## monoclinic BiNaO$_{2}$(001) surface (No. 15), slab thickness = 4.8 Å
GGA-PBE results
conduction band minimum below the vacuum level: 2.4 eV